bare Ru(0001), reaction TiCl4 → TiCl3* + Cl* at a full inhibitor layer of bis(dimethylamino)dimethylsilane (bound by SiMe2(NMe2)2 → SiC6H17N2* + ½ H2; 1.9 per nm²), less one molecule per cell,, 1.57 nm² cell
functional: r²SCAN+rVV10
reacting Ti-Cl distance at the transition state: 2.94 Å
reacting Cl-Ru distance at the transition state: 2.39 Å